Calculations on GaAs$_{1-x}$Sb$_{x}$ (x = 0.5)/In$_{x}$Al$_{1-x}$As (x = 0.4375) on a (001) In$_{0.9375}$Ga$_{0.0625}$P substrate with HSE06 with spin–orbit coupling yield an electron barrier from GaAs$_{0.5}$Sb$_{0.5}$ into In$_{0.4375}$Al$_{0.5625}$As of 0.0812 eV, a hole barrier from GaAs$_{0.5}$Sb$_{0.5}$ into In$_{0.4375}$Al$_{0.5625}$As of 0.730 eV, a calculated energy gap of GaAs$_{0.5}$Sb$_{0.5}$ of 0.765 eV and a calculated energy gap of In$_{0.4375}$Al$_{0.5625}$As of 1.58 eV.